DFT results

At the r2SCAN level, a Zn atom (with a share of the trapped electrons; neighbours O at 1.97, 2.00 and 2.00 Å; nearest metal Zn at 2.35 Å; 4.81 Å from the defect) at interstitial H (charge -1; as a hydroxyl; nearest metals Zn at 2.4 Å, Zn at 2.5 Å, Zn at 2.6 Å, Zn at 2.6 Å and Zn at 2.8 Å) in amorphous Ga-Zn mixed oxide with a molar Ga-to-Zn ratio of 1:5 (remark: not checked against measurements; a learned potential made the glass; it may ionize in a larger cell; metals trap two of the electrons, and in HSE06 such forms are almost never as stable as charge +1; includes a lasting rearrangement of the glass; without the cell's charged background, about 0.2 eV higher per unit of positive charge; with the core hole its sign may differ) shows a Zn 1s BE shift (initial state only) vs. mean Zn BE of the defect-free film of 0.48 eV and a ΔEB(Zn 1s, initial state) with respect to the same site in the defect-free cell of 0.90 eV.

At the r2SCAN level, a Zn atom (bonded to 4 O; 3.46 Å from the defect) at an O vacancy holding one H (charge -1; as H on metal; the missing O was bonded to 3 In and 1 Zn; nearest metals In at 1.6 Å, In at 2.0 Å, Zn at 2.3 Å, In at 2.7 Å and In at 3.6 Å) in amorphous In-Zn mixed oxide with a molar In-to-Zn ratio of 1:3 (remark: not checked against measurements; a learned potential made the glass; it may ionize in a larger cell; metals trap two of the electrons, and in HSE06 such forms are almost never as stable as charge +1; without the cell's charged background, about 0.2 eV higher per unit of positive charge; with the core hole its sign may differ) shows a Zn 1s BE shift (initial state only) vs. mean Zn BE of the defect-free film of -0.01 eV and a ΔEB(Zn 1s, initial state) with respect to the same site in the defect-free cell of 0.12 eV.

According to r2SCAN, a Zn atom (bonded to 4 O; 2.84 Å from the defect) at interstitial H (charge -1; as a hydroxyl; nearest metals Ga at 2.4 Å, Ga at 2.8 Å, Zn at 2.8 Å, In at 2.9 Å and In at 3.1 Å) in amorphous InGaZnO_x (In/Ga/Zn molar ratio 2/3/1) (remark: not checked against measurements; a learned potential made the glass; it may ionize in a larger cell; metals trap two of the electrons, and in HSE06 such forms are almost never as stable as charge +1; includes a lasting rearrangement of the glass; without the cell's charged background, about 0.2 eV higher per unit of positive charge; with the core hole its sign may differ) has a Zn 1s BE shift (initial state only) vs. mean Zn BE of the defect-free film of -0.25 eV and a ΔEB(Zn 1s, initial state) with respect to the same site in the defect-free cell of 0.02 eV.

At the r2SCAN level, a Zn atom (bonded to 4 O; 3.05 Å from the defect) at an O vacancy (charge +2; the missing O was bonded to 1 In and 3 Zn; nearest metals In at 1.9 Å, Zn at 2.2 Å, Zn at 2.6 Å, Zn at 3.0 Å and Zn at 3.3 Å) in amorphous In-Zn oxide (In:Zn = 1:1) (remark: not checked against measurements; a learned potential made the glass; includes a lasting rearrangement of the glass; without the cell's charged background, about 0.2 eV higher per unit of positive charge; with the core hole its sign may differ) shows a Zn 1s BE shift (initial state only) vs. mean Zn BE of the defect-free film of 0.49 eV and a ΔEB(Zn 1s, initial state) with respect to the same site in the defect-free cell of 0.34 eV.

According to r2SCAN, a Zn atom (bonded to 5 O; 3.31 Å from the defect) at an O vacancy holding one H (charge -1; as H on metal; the missing O was bonded to 1 In, 1 Ga and 1 Zn; nearest metals Zn at 1.5 Å, In at 2.1 Å, Ga at 2.5 Å, Zn at 3.3 Å and Zn at 3.4 Å) in amorphous InGaZnO_x (In/Ga/Zn molar ratio 5/1/3) (remark: not checked against measurements; a learned potential made the glass; it may ionize in a larger cell; metals trap two of the electrons, and in HSE06 such forms are almost never as stable as charge +1; without the cell's charged background, about 0.2 eV higher per unit of positive charge; with the core hole its sign may differ) has a Zn 1s BE shift (initial state only) vs. mean Zn BE of the defect-free film of -0.20 eV and a ΔEB(Zn 1s, initial state) with respect to the same site in the defect-free cell of -0.16 eV.

According to r2SCAN, a Zn atom (bonded to 4 O; 2.42 Å from the defect) at interstitial H (charge -1; as a hydroxyl; nearest metals Zn at 2.4 Å, Zn at 2.4 Å, Zn at 2.4 Å, Zn at 2.4 Å and In at 2.5 Å) in amorphous In-Zn mixed oxide with a molar In-to-Zn ratio of 1:2 (remark: not checked against measurements; a learned potential made the glass; it may ionize in a larger cell; metals trap two of the electrons, and in HSE06 such forms are almost never as stable as charge +1; without the cell's charged background, about 0.2 eV higher per unit of positive charge; with the core hole its sign may differ) has a Zn 1s BE shift (initial state only) vs. mean Zn BE of the defect-free film of -0.24 eV and a ΔEB(Zn 1s, initial state) with respect to the same site in the defect-free cell of 0.19 eV.

At the r2SCAN level, a Zn atom (bonded to 4 O; 2.62 Å from the defect) at interstitial H (charge +1; as a hydroxyl; nearest metals Zn at 2.4 Å, Zn at 2.5 Å, Zn at 2.5 Å, Zn at 2.6 Å and In at 2.7 Å) in amorphous In-Zn oxide (In:Zn = 1:5) (remark: not checked against measurements; a learned potential made the glass; without the cell's charged background, about 0.2 eV higher per unit of positive charge; with the core hole its sign may differ) shows a Zn 1s BE shift (initial state only) vs. mean Zn BE of the defect-free film of 0.08 eV and a ΔEB(Zn 1s, initial state) with respect to the same site in the defect-free cell of 0.10 eV.

At the r2SCAN level, a Zn atom (bonded to 4 O and 1 H; to 4 O without the defect; 1.93 Å from the defect) at interstitial H (charge -1; as H on metal; nearest metals Zn at 1.7 Å, Zn at 1.8 Å, Zn at 1.9 Å, Zn at 2.4 Å and Ga at 3.1 Å) in amorphous InGaZnO_x (In/Ga/Zn molar ratio 1/3/6) (remark: not checked against measurements; a learned potential made the glass; usually not the lowest form at this charge; includes a lasting rearrangement of the glass; without the cell's charged background, about 0.2 eV higher per unit of positive charge; with the core hole its sign may differ) shows a Zn 1s BE shift (initial state only) vs. mean Zn BE of the defect-free film of -0.44 eV and a ΔEB(Zn 1s, initial state) with respect to the same site in the defect-free cell of 0.03 eV.

According to r2SCAN, a Zn atom (bonded to 4 O; 2.49 Å from the defect) at interstitial H (charge +1; as a hydroxyl; nearest metals Ga at 2.4 Å, Zn at 2.5 Å, In at 2.6 Å, In at 3.1 Å and Zn at 3.1 Å) in a-InGaZnO₄ obtained at a quenching rate of 3 K ps⁻¹ (remark: not checked against measurements; a learned potential made the glass; without the cell's charged background, about 0.2 eV higher per unit of positive charge; with the core hole its sign may differ) has a Zn 1s BE shift (initial state only) vs. mean Zn BE of the defect-free film of 0.48 eV and a ΔEB(Zn 1s, initial state) with respect to the same site in the defect-free cell of 0.22 eV.

At the r2SCAN level, a Zn atom (bonded to 4 O; 2.53 Å from the defect) at interstitial H (charge -1; as a hydroxyl; nearest metals Zn at 2.3 Å, Zn at 2.5 Å, Zn at 2.5 Å, Zn at 2.6 Å and Ga at 2.9 Å) in amorphous InGaZnO_x (In/Ga/Zn molar ratio 1/1/4) (remark: not checked against measurements; a learned potential made the glass; it may ionize in a larger cell; metals trap two of the electrons, and in HSE06 such forms are almost never as stable as charge +1; includes a lasting rearrangement of the glass; without the cell's charged background, about 0.2 eV higher per unit of positive charge; with the core hole its sign may differ) shows a Zn 1s BE shift (initial state only) vs. mean Zn BE of the defect-free film of 0.39 eV and a ΔEB(Zn 1s, initial state) with respect to the same site in the defect-free cell of 0.04 eV.

According to r2SCAN, a Zn atom (bonded to 4 O and 1 H; to 4 O without the defect; 1.82 Å from the defect) at interstitial H (charge -1; as H on metal; nearest metals Zn at 1.6 Å, Zn at 1.8 Å, Ga at 2.9 Å, Zn at 3.2 Å and Zn at 3.3 Å) in amorphous Ga-Zn mixed oxide with a molar Ga-to-Zn ratio of 1:1 (remark: not checked against measurements; a learned potential made the glass; usually not the lowest form at this charge; without the cell's charged background, about 0.2 eV higher per unit of positive charge; with the core hole its sign may differ) has a Zn 1s BE shift (initial state only) vs. mean Zn BE of the defect-free film of -0.50 eV and a ΔEB(Zn 1s, initial state) with respect to the same site in the defect-free cell of -0.12 eV.

According to r2SCAN, a Zn atom (bonded to 4 O; 3.20 Å from the defect) at interstitial H (charge -1; as H on metal; nearest metals In at 1.8 Å, In at 1.9 Å, In at 2.7 Å, In at 3.0 Å and Zn at 3.2 Å) in amorphous InGaZnO_x (In/Ga/Zn molar ratio 3/2/1) (remark: not checked against measurements; a learned potential made the glass; usually not the lowest form at this charge; without the cell's charged background, about 0.2 eV higher per unit of positive charge; with the core hole its sign may differ) has a Zn 1s BE shift (initial state only) vs. mean Zn BE of the defect-free film of -0.40 eV and a ΔEB(Zn 1s, initial state) with respect to the same site in the defect-free cell of -0.22 eV.